Simulation summary

According to HSE06, an Y–vacancy defect pair (Y_Al–v_N) in wurtzite AlN (charge -1, spin 1, about Cs symmetry, nucleus: Al with 4 N at 1.86 to 1.90 Å, 5.32 Å from the atom with the most spin, mean of 2 alike) (remark: the ground state is unsure; the isotropic part lacks core polarization) has a smallest-magnitude principal value of the ²⁷Al hyperfine tensor of 14.2 MHz, an intermediate-magnitude principal value of the ²⁷Al hyperfine tensor of 14.4 MHz and a largest-magnitude principal value of the ²⁷Al hyperfine tensor of 17.3 MHz.